Q: What does DD-RSH-CAM give for Li incorporated on the C sublattice in 4H-SiC (on the 2a site with 4 Si neighbours at a mean 1.89 Å)?
A: The nearest-neighbour Li–C distance, charge state 0 is 1.91 Å, the Li dopant offset from the lattice site at q = 0 is 1.68 Å, the nearest-neighbour Li–C distance, charge state -1 is 2.01 Å and the Li dopant offset from the lattice site at q = -1 is 1.48 Å.